Calculated properties

the reaction CHC(C)C* → CCC* + CH* on Ru(10-15) by harmonic transition-state theory on r2SCAN+rVV10//rev-vdW-DF2 (remark: the same calculation in rev-vdW-DF2 missed its lab check on barriers) -> log10 of the forward rate constant in s⁻¹ at 200 °C 7.0, log10 of the forward rate constant in s⁻¹ at 300 °C 8.1, log10 of the forward rate constant in s⁻¹ at 400 °C 8.9, log₁₀(k_−1/s⁻¹), reverse step, per site with θ = 1 for each reacting adsorbate, T = 300 °C -0.8
*MoOCl4 + *Si → *MoOCl3 + *SiCl on Mo(321) by harmonic transition-state theory on optB88-vdW//rev-vdW-DF2 (remark: the same calculation in rev-vdW-DF2 missed its lab check on barriers; close to its periodic image, so may depend on the cell's size; only an estimate, as no saddle converged; further bonds break past the saddle) -> 200 °C forward rate constant per site at unit coverages, log10(k/s⁻¹) 9.4, 300 °C forward rate constant per site at unit coverages, log10(k/s⁻¹) 10.0, 400 °C forward rate constant per site at unit coverages, log10(k/s⁻¹) 10.3, log₁₀(k_−1/s⁻¹), reverse step, per site with θ = 1 for each reacting adsorbate, T = 300 °C 7.1